DFT results

Q: What does DFT-r2SCAN give for CaYCu2 [Amm2]?
A: The width of hyperbolic range is 0.00 eV and the mean interband ε2 from 800 to 2500 nm is 45.

Task: estimate the DFT-r2SCAN result for CaNi2Ge [Pmmn].
Answer: width of hyperbolic range 0.24 eV and mean interband ε2 from 800 to 2500 nm 21

Q: What does r²SCAN+rVV10 give for NiSnTe4 [P2/m]?
A: The width of hyperbolic range is 0.00 eV and the mean interband ε2 from 800 to 2500 nm is 42.

Task: estimate the DFT-r2SCAN result for Y3Ir2PtZn3 [P-62m].
Answer: width of hyperbolic range 0.00 eV and mean interband ε2 from 800 to 2500 nm 45

Task: estimate the DFT-r2SCAN result for NiPtP [P2_1/m].
Answer: width of hyperbolic range 0.00 eV and mean interband ε2 from 800 to 2500 nm 36

Task: estimate the DFT-r2SCAN result for Sc4ZnGaO [Cmcm].
Answer: width of hyperbolic range 0.00 eV and mean interband ε2 from 800 to 2500 nm 34

Task: estimate the DFT-r2SCAN result for TiNb4Tc5 [P4/mmm].
Answer: width of hyperbolic range 0.00 eV and mean interband ε2 from 800 to 2500 nm 21

Q: What does DFT-r2SCAN give for Y2Pd4InGa3 [P-4m2]?
A: The width of hyperbolic range is 0.00 eV and the mean interband ε2 from 800 to 2500 nm is 38.

Task: estimate the DFT-r2SCAN result for Zr4W3 [P6/mmm].
Answer: width of hyperbolic range 0.00 eV and mean interband ε2 from 800 to 2500 nm 48

Q: What does DFT-r2SCAN give for La4Cu3O4S4 [I-42m]?
A: The width of hyperbolic range is 0.13 eV and the mean interband ε2 from 800 to 2500 nm is 0.26.

Task: estimate the r²SCAN+rVV10 result for In4Se [I4/m].
Answer: width of hyperbolic range 0.00 eV and mean interband ε2 from 800 to 2500 nm 47

Task: estimate the DFT-r2SCAN result for BaPt2In [R-3m].
Answer: width of hyperbolic range 0.14 eV and mean interband ε2 from 800 to 2500 nm 25

Q: What does DFT-r2SCAN give for Ca2Pd2GaAl [Ibam]?
A: The width of hyperbolic range is 0.00 eV and the mean interband ε2 from 800 to 2500 nm is 30.

Task: estimate the DFT-r2SCAN result for Sc4TeSe2 [Cmcm].
Answer: width of hyperbolic range 0.00 eV and mean interband ε2 from 800 to 2500 nm 32

Task: estimate the DFT-r2SCAN result for Ni5InSi [P4/mmm].
Answer: width of hyperbolic range 0.00 eV and mean interband ε2 from 800 to 2500 nm 48

Task: estimate the DFT-r2SCAN result for La2Rh5Cu5 [Pmmm].
Answer: width of hyperbolic range 0.00 eV and mean interband ε2 from 800 to 2500 nm 48